cubic gallium arsenide, B-vacancy pair (B(Ga)–V(As)), net spin 0 μB at charge +1 and 1 μB at charge 0, in a metastable form at charge 0
functional: DFT (r2SCAN)
remark: such values missed their lab check
Franck–Condon shift d_FC in charge state +1, from the geometry of charge state 0: 0.17 eV
electron–phonon coupling strength (Huang–Rhys factor) in charge state +1, from the geometry of charge state 0: 6.9
effective phonon energy ħΩ in charge state +1, along the +1/0 configuration coordinate: 24 meV
Franck–Condon shift d_FC in charge state 0, from the geometry of charge state +1: 0.13 eV
electron–phonon coupling strength (Huang–Rhys factor) in charge state 0, from the geometry of charge state +1: 5.7
effective phonon energy ħΩ in charge state 0, along the +1/0 configuration coordinate: 21 meV

cubic Y2O3 (Ia-3), interstitial O, net spin 1 μB at charge -1 and 0 μB at charge -2
functional: hybrid DFT (HSE06)
remark: one charge is never the lowest (negative U); such values missed their lab check
Franck–Condon shift d_FC in charge state -1, from the geometry of charge state -2: 1.24 eV
electron–phonon coupling strength (Huang–Rhys factor) in charge state -1, from the geometry of charge state -2: 35
effective phonon energy ħΩ in charge state -1, along the -1/-2 configuration coordinate: 30 meV
Franck–Condon shift d_FC in charge state -2, from the geometry of charge state -1: 1.70 eV
electron–phonon coupling strength (Huang–Rhys factor) in charge state -2, from the geometry of charge state -1: 45
effective phonon energy ħΩ in charge state -2, along the -1/-2 configuration coordinate: 35 meV

4H-silicon carbide, Sc-C pair (Sc(Si)–C(i)), on the quasi-cubic site of Si, net spin 0 μB at charge +1 and 1 μB at charge 0
functional: DFT (r2SCAN)
remark: such values missed their lab check
Franck–Condon shift d_FC in charge state +1, from the geometry of charge state 0: 0.66 eV
electron–phonon coupling strength (Huang–Rhys factor) in charge state +1, from the geometry of charge state 0: 16
effective phonon energy ħΩ in charge state +1, along the +1/0 configuration coordinate: 38 meV
Franck–Condon shift d_FC in charge state 0, from the geometry of charge state +1: 0.63 eV
electron–phonon coupling strength (Huang–Rhys factor) in charge state 0, from the geometry of charge state +1: 13
effective phonon energy ħΩ in charge state 0, along the +1/0 configuration coordinate: 44 meV

wurtzite gallium nitride (No. 186), Ge-Li pair (Ge(Ga)–Li(Ga)), net spin 1 μB at charge 0 and 0 μB at charge -1
functional: hybrid DFT (HSE06)
remark: such values missed their lab check
Franck–Condon shift d_FC in charge state 0, from the geometry of charge state -1: 0.58 eV
electron–phonon coupling strength (Huang–Rhys factor) in charge state 0, from the geometry of charge state -1: 14
effective phonon energy ħΩ in charge state 0, along the 0/-1 configuration coordinate: 36 meV
Franck–Condon shift d_FC in charge state -1, from the geometry of charge state 0: 0.81 eV
electron–phonon coupling strength (Huang–Rhys factor) in charge state -1, from the geometry of charge state 0: 17
effective phonon energy ħΩ in charge state -1, along the 0/-1 configuration coordinate: 44 meV